N_O (next to 3 Mg and 3 Zn) in ordered Mg₀.₅Zn₀.₅O (R3̄m) (1 in 16) was studied in GGA-PBE, where its ΔE_sub equals 5.00 eV.
Within PBE+D3, the (010) surface of orthorhombic CsPbBr3 (Pnma) (4.5 Å film) (remark: doubtful: it includes the strain energy of another functional's geometry) is found to have a γ_surf of 0.22 J/m2.
Within DFT-LDA, a (1 0 1)-oriented surface of C16 FeZr₂ (10.4 Å film) is found to have a density of states within about 0.2 eV of the Fermi energy of 1.265 states/eV per atom.
Within GGA-PBE, a (1 0 0)-oriented surface of NiPtSi₂ (Pmn2₁) (3.5 Å film) is found to have an E_vac − E_F of 4.86 eV.
Cd₃ZnSe₄O₁₂ (P1̄) was studied in PBE+D3 (remark: doubtful: it includes the strain energy of another functional's geometry), where its E_f equals -1.06 eV/atom.
Within GGA-PBE, a (0 0 1)-oriented surface of MnSe (Fm3̄m) (7.7 Å film) is found to have a density of states within about 0.2 eV of the Fermi energy of 0.591 states/eV per atom, a degree of spin polarisation around E_F of 7.81 % and a largest local spin magnetic moment μ_spin of 3.971 μB.
Within HSE, NaSrAs (P-62m) is found to have a calculated widest band gap in the vicinity of the Fermi level of 1.735 eV and a calculated E_gap (HOMO-LUMO) of 1.735 eV.
Within r²SCAN, a (1 1 0)-oriented surface of γ-CuBr (F4̄3m) (8.1 Å film) is found to have a γ_surf of 0.10 J/m2.
2H-WSSe (P63mc) was studied in r²SCAN+rVV10, where its electron effective mass m* equals 0.46 m0.
SnGeSi₂O₈ (P1̄) was studied in WC (remark: doubtful: it includes the strain energy of another functional's geometry), where its E_f equals -2.08 eV/atom.
Within GGA-PBEsol, Zr₃N₄ (I4̄3d) is found to have a length of lattice vector a of 7.587 Å.
A neutral Ni vacancy in NiSi2 (Fm-3m) (24-atom cell, Si-rich) was studied in GGA-PBEsol, where its formation energy E_f equals 1.07 eV.
A two-dimensional (2D) nanosheet of Fe₂Mg₂Cl₂I₅Br was studied in LAK, where its largest local spin magnetic moment μ_spin equals 3.549 μB.
In_Ag in ZnAgPt₂ (Pmmm) (under +1% of biaxial strain in the (100) plane ({100} on the underlying tetragonal axes), 1 in 8) was studied in GGA-PBEsol, where its density of states within about 0.4 eV of the Fermi energy equals 0.342 states/eV per atom.
Within revPBE, Siᵢ× in diamond cubic Si (54-atom cell, from the pure elements) (remark: doubtful: it includes the strain energy of another functional's geometry) is found to have a formation energy E_f of 3.67 eV.
Within GGA-PBEsol, Nb₄Li₃NaO₁₂ (C2) (remark: doubtful) is found to have an electron effective mass m* of 2.15 m0.
A (1 1 0)-oriented surface of ordered Ge₀.₄Si₀.₆ (C2/m) (7.7 Å film, hydrogen-capped) was studied in PW91, where its electron affinity equals 3.39 eV.
Within rev-vdW-DF2, Zr_Mo× in MoZrS₄ (P6̄m2) (24-atom cell) (remark: doubtful: the average over energy may be far from the value at the Fermi level itself, and can even change the other way) is found to have a density of states within about 0.4 eV of the Fermi energy of 0.395 states/eV per atom.
The (001) surface of TiMo (P21/m) (20.2 Å film) was studied in GGA-PBE, where its E_vac − E_F equals 3.41 eV.
Within GGA-PBE, a (1 0 0)-oriented surface of In₃AsSb₂ (I4̄m2) (4.6 Å film) is found to have a calculated band gap of 0.86 eV.
The (110) surface of LuNbO4 (I41/amd) (5.0 Å film) was studied in r²SCAN, where its electron affinity equals 3.48 eV.
S substituting for I in K3ClI2 (P-3m1) (1 in 8) was studied in DFT-LDA (remark: doubtful: it includes the strain energy of another functional's geometry), where its ΔE_sub equals 2.88 eV.
Vac_Sc× in ordered Sc₀.₅Al₀.₅N (Pmmm) (under +1.6% of biaxial strain in the (100) plane ({110} on the underlying cubic axes), 64-atom cell) was studied in GGA-PBEsol, where its average displacement of first-nearest-neighbor atoms away from the defect site equals 0.051 Å and its max. displacement of host atoms equals 0.465 Å.
Vac_Ge× (site 3 of 3) in SiGe₃N₄O₂ (P1) (30-atom cell) was studied in r²SCAN (remark: doubtful), where its total spin moment m_s of the cell equals 4 μB.